Calculated properties

Q: What does BLYP give for In4Bi in P-3m1?
A: The calculated band gap E_g is 0.00 eV.

Q: What does MS0 give for La4Ag2PbGa in R-3m?
A: The D(E) averaged from about 0.2 eV below to about 0.2 eV above E_F is 1.022 states/eV per atom.

Q: What does r²SCAN+rVV10 give for orthorhombic KAlO2?
A: The m_e* is 0.43 m_e.

Task: estimate the DFT (PBEsol) result for KO2I in C2/c, no. 15.
Answer: ρ 3.890 g/cm3, mean NN distance 2.088 Å, lattice constant a 7.400 Å, b-axis lattice constant 7.253 Å, cell length c 7.264 Å and β (conventional cell) 119.9 degrees